Crystal  Symmetry  System  Theory  Remark  Result  experiment
trichromium silicide (Cr$_{3}$Si)  #223  -  DFT (PBEsol)  -  average DOS within approximately ±0.4 eV of the Fermi level 0.679 states/eV per atom  -
2H-tungsten ditelluride  -  2D sheet, thickness 1 layer  optB88-vdW  -  theoretical energy band gap 0.97 eV  WTe2 (1T'): band gap 0.06 eV (monolayer, film, epitaxial, approximate, spin-orbit gap, STS and ARPES)
BaSrHfZrO6  I-4  Nb substituting for Zr, 1 in 4  DFT (PBEsol)  doubtful  total magnetic moment per cell 0.000 μ_B; max. atomic spin moment m$_{s}$ 0.000 μ_B  -
CdInAlO$_{4}$  #8  neutral Al-on-In antisite (Al$_{In}$), biaxially strained by -1.6% in the (11-20) plane (ordered-cell indices), supercell of 28 atoms, chemical potentials of the pure elements  MACE-MPA-0 (machine-learned potential)  -  formation energy -2.76 eV  -
hafnium ditelluride (HfTe$_{2}$)  #164  Ti dopant on a Hf site (Ti$_{Hf}$), substituted fraction x = 1/9  PBE+D3(BJ)  -  length of lattice vector a 3.863 angstrom; c 6.544 angstrom; average distance from the impurity site to the 6 nearest atoms 2.800 angstrom; ΔV/V (per-atom volumes) -1.286 %  -
BaCdAs2O7  P-1  -  DFT (PBEsol)  -  mean atomic volume 14.7 A^3/atom  -
rutile-type zirconia  -  (001) facet, 4.8 Å thick film  DFT (PBE)  -  E$_{vac}$ − E$_{VBM}$ 4.65 eV  -
Ru  Fm-3m  (001) surface, 3.7 Å film  DFT (PBE)  -  work function 4.71 eV  Ru (P63/mmc): work function 5.52 eV ((001) face, macroscopic work function)
Sc2YInAl2N6  P1  C substituting for N (site 2 of 6), 16.7% C  DFT (LDA)  doubtful: the moment doesn't fit the electron count, so bands are partly filled on this k-mesh  total magnetic moment per cell 0.600 μ_B; max. atomic spin moment m$_{s}$ 0.318 μ_B  -
TiPtNiAl$_{3}$  #38  (010) facet, 5.8 Å thick film  DFT (r2SCAN)  doubtful: it includes the strain energy of another functional's geometry  surface energy per unit area 1.80 J/m²  -
MoSn$_{2}$  #180  (0001) facet, 9.8 Å thick film  HSEsol  doubtful  work function 4.01 eV  -
TaNbN$_{2}$  #36  (110) facet, 12.3 Å thick film  DFT (r2SCAN)  -  average nearest-neighbour interatomic distance 2.151 angstrom; geometric slab thickness excluding atomic radii 11.25 angstrom; minimum interatomic distance 1.983 angstrom  -
β-NaFeO2-type magnesium silicon nitride  -  (100) facet, 8.0 Å thick film  DFT (PBE)  -  electron affinity 2.65 eV  -
MgZnO$_{2}$  #156  -  MACE-MPA-0+D3(BJ) (machine-learned potential)  -  mean atomic volume 12.0 A^3/atom  -
AlZn  #187  -  DFT (PBEsol)  doubtful  average DOS within approximately ±0.4 eV of the Fermi level 0.320 states/eV per atom  -
Zn2SnSiO6  R-3  -  MACE-MPA-0 (machine-learned potential)  -  ΔE$_{f}$ -1.88 eV per atom  -